DFT results

Within HSE06, Si at the As position (Si$_{\mathrm{As}}$) in cubic AsB (charge state -1) is found to have a distance from Si to B (the 4 nearest B) of 2.03 Å and a stretching force constant between Si and B (the 4 nearest B) of 9.4 eV/Å².
Si on P's site in zinc-blende BP [F-43m] (charge -1) was studied in HSE06, where its distance from Si to B (the 4 nearest B) equals 2.00 Å and its stretching force constant between Si and B (the 4 nearest B) equals 10.5 eV/Å².